{"formula": "H interstitial in amorphous InGaZnO4", "case": "mean over 10 sites with 1 In + 1 Zn around the site", "xc": "HSE06", "remark": "a learned potential made the glass; not checked against measurements; in r2SCAN it would probably ionise first at some sites", "lowest single-hop barrier (charge -1, H moves among the metals) [eV]": 0.89}